DFT results

r2SCAN run on monoclinic ZrO2, oxygen-chlorine pair (O_i–Cl_O), charge -1, on the O site with 3 Zr at 2.05 to 2.16 Å finished: Zr Bader charge (one atom, 3.3 Å from the defect center) = 2.66 e, Zr Bader charge (one atom, 3.8 Å from the defect center) = 2.64 e, O Bader charge (one atom, 3.8 Å from the defect center) = -1.35 e, O Bader charge (one atom, 3.9 Å from the defect center) = -1.29 e, O Bader charge (one atom, 4.9 Å from the defect center) = -1.34 e, O Bader charge (one atom, 5.6 Å from the defect center) = -1.28 e